Computed values

Q: What does PBE give for BiInO2Se [P2/m] (at 10 GPa)?
A: The volume is 18.1 Å³ per atom.